* Ga3AsN2 (Cmc21): DFT-HSE06 (remark: without LO-TO splitting) maximum zone-center phonon frequency (no LO-TO splitting) 618 cm-1
* Ti3PbB (Pm-3m): DFT-r2SCAN (remark: without LO-TO splitting) maximum zone-center phonon frequency (no LO-TO splitting) 650 cm-1